{"formula": "AgMnO4", "sg": "#14", "xc": "GW (G0W0 from PBE)", "calculated smallest direct gap [eV]": 1.698}
{"formula": "AlCr4W", "sg": "#216", "case": "Sb-for-Cr substitution, 1 out of 16", "xc": "SCAN", "density of states within about 0.4 eV of the Fermi level [states/eV per atom]": 0.592}
{"formula": "Cu2FrRbTe2", "sg": "#8", "xc": "PBEsol", "remark": "without LO-TO splitting", "highest zone-center phonon frequency [cm⁻¹]": 226}
{"formula": "Cd2Pb4S3Se3", "sg": "#12", "case": "(010) facet, 18.5 Å thick layer", "xc": "HISS+SOC", "ionization potential [eV]": 5.0}
{"formula": "Mg2NaP2Rb", "sg": "#99", "case": "Ba-for-Rb substitution, 1 out of 8", "xc": "HSE06", "remark": "doubtful: the k-mesh, or the interpolation on it, may be too coarse", "calculated widest gap near the Fermi level [eV]": 1.607, "net spin moment of the cell [μB]": 1, "largest spin moment on one atom [μB]": 0.013}
{"formula": "In2GeSTe2", "sg": "I4mm", "case": "(110) surface, 11.8 Å film", "xc": "r2SCAN+SOC", "calculated band gap [eV]": 0.0}
{"formula": "MoV6W5", "sg": "#12", "xc": "r2SCAN+SOC", "density of states within about 0.4 eV of the Fermi level [states/eV per atom]": 0.887}
{"formula": "Al2BaSn2", "sg": "#129", "case": "neutral Al on the Sn site (4-fold site), 30-site supercell", "xc": "r2SCAN+SOC", "density of states within about 0.4 eV of the Fermi level [states/eV per atom]": 0.336}
{"formula": "Pb4Se4SnTe", "sg": "#8", "case": "neutral Pb vacancy (site 4 of 4), 30-site supercell", "xc": "r2SCAN", "mean outward shift of the defect site's first shell of neighbours [Å]": 0.138, "largest shift of a host atom [Å]": 0.276}
{"formula": "ZnAs2", "sg": "P43212", "xc": "HSE06", "lattice constant a [Å]": 5.399, "lattice constant c [Å]": 19.51, "density [g/cm³]": 5.029, "mean distance to the nearest neighbour [Å]": 2.423, "shortest distance between two atoms [Å]": 2.400, "lab value": "ZnAs2 (monoclinic, P21/c): density 4.94 g/cm³"}
{"formula": "Cr2AsPS8", "sg": "Cm", "xc": "r2SCAN", "hole mass (harmonic mean over directions) [m_e]": 1.128, "largest spin moment on one atom [μB]": 2.983}
{"formula": "In2Ga7BN10", "sg": "P1", "xc": "PET-OMat-S (machine-learned potential)", "shear modulus (Hill average) [GPa]": 97.11, "Young's modulus (Hill average) [GPa]": 243.2, "highest zone-centre vibration of the computed cell [cm⁻¹]": 786.2, "energy of mixing from InGa4N5 and InB4N5 in the Cm structure [meV/atom]": 50.12, "Poisson's ratio (Hill average)": 0.252, "longitudinal speed of sound in a polycrystal [km/s]": 6.923}
{"formula": "Ta4W3Ir", "sg": "Pmmm", "case": "Hf substituting for Ta (next to 8 W), 6.25% Hf", "xc": "r2SCAN", "lattice constant a [Å]": 3.242, "lattice constant b [Å]": 4.551, "lattice constant c [Å]": 9.049, "mean distance from the doped site to its 8 nearest neighbours [Å]": 2.830, "change in volume per atom [%]": 0.461}
{"formula": "Mo3Ru2Ni", "sg": "P-6m2", "case": "(11-20) surface, 4.1 Å film", "xc": "HISS", "work function [eV]": 4.0}
{"formula": "HgZnS2", "sg": "R3m", "case": "(11-20) surface, 4.0 Å film", "xc": "PBEsol", "electron affinity [eV]": 4.0}
{"formula": "Co3Ag2Cu2", "sg": "I4mm", "xc": "HISS", "calculated band gap [eV]": 0.0}
{"formula": "Co12MoNb2Ta", "sg": "#107", "case": "neutral Mo on the Co site (site 3 of 4), 32-atom cell, μi = μi(pure element)", "xc": "HSE06", "remark": "doubtful: it includes the strain energy of another functional's geometry", "formation energy [eV]": 0.7}
{"formula": "As2Cd", "sg": "#14", "case": "(100) facet, 9.6 Å thick layer", "xc": "r2SCAN", "mean distance to the nearest neighbour [Å]": 2.514, "distance between the film's outermost nuclei [Å]": 7.635, "shortest distance between two atoms [Å]": 2.453}
{"formula": "GeMgN2", "sg": "#122", "case": "(110) facet, 10.0 Å thick layer", "xc": "LDA", "electron affinity [eV]": 3.6}
{"formula": "Bi3SbSc2Te9", "sg": "#1", "case": "neutral Bi vacancy (site 1 of 3), 30-atom cell, μi = μi(pure element)", "xc": "LDA", "remark": "doubtful: it includes the strain energy of another functional's geometry", "formation energy [eV]": 2.3}
{"formula": "α-O4Sr2V", "sg": "#139", "case": "Y-for-Sr substitution, 1 out of 10", "xc": "HSE06", "net spin moment of the cell [μB]": 6, "largest spin moment on one atom [μB]": 1.447}
{"formula": "GaBNP", "sg": "P3m1", "case": "(11-20) surface, 9.5 Å film", "xc": "r2SCAN", "surface energy [J/m²]": 1.1}
{"formula": "NaAgC2", "sg": "P4/mmm", "xc": "HSE06", "elastic constant C44 [GPa]": 3.51, "Poisson's ratio (Hill average)": 0.286}
{"formula": "Ge5SeSnTe5", "sg": "#1", "case": "Au-for-Ge substitution (site 4 of 5), 1 out of 10", "xc": "HSE06", "remark": "doubtful: this method may have relaxed the cell to another structure than the given one", "calculated widest gap near the Fermi level [eV]": 0.667}
{"formula": "Ta3TiRh4Cu16", "sg": "P-43m", "xc": "PET-OMat-S (machine-learned potential)", "bulk modulus [GPa]": 178}
{"formula": "Ru3PtGeSi3", "case": "(110) film, about 11 Å thick, with Ga for the outermost Si", "xc": "LDA", "density of states within about 0.2 eV of the Fermi level [states/eV per atom]": 0.378}
{"formula": "B2GaMg2Rh5", "sg": "#127", "case": "Pb-for-Ga substitution, 1 out of 4", "xc": "rev-vdW-DF2", "remark": "doubtful: it includes the strain energy of another functional's geometry", "substitution energy [eV]": 2.1}
{"formula": "As3GaIn6P4", "sg": "#1", "case": "Ge-for-P substitution (site 1 of 4), 1 out of 8", "xc": "HSE06", "calculated widest gap near the Fermi level [eV]": 0.424, "calculated gap between filled and empty levels [eV]": 0.000}
{"formula": "CuTaZn2", "sg": "#99", "xc": "PBEsol", "volume [Å³ per atom]": 14}
{"formula": "Co8MoNb3", "sg": "#156", "xc": "SCAN+rVV10", "remark": "doubtful: it includes the strain energy of another functional's geometry", "formation energy [eV per atom]": -0.1}
{"formula": "BaISbSr", "sg": "#160", "xc": "SevenNet-0 (machine-learned potential)", "remark": "without LO-TO splitting", "highest zone-center phonon frequency [cm⁻¹]": 121}
{"formula": "AlCo2Cu2", "sg": "#139", "xc": "LDA", "elastic constant C13 [GPa]": 197.3, "elastic constant C33 [GPa]": 220.5, "elastic constant C44 [GPa]": 155.5, "largest spin moment on one atom [μB]": 0.510, "magnetocrystalline anisotropy (positive for an easy axis) [meV/atom]": -0.047, "magnetocrystalline anisotropy per volume (positive for an easy axis) [MJ/m³]": -0.705}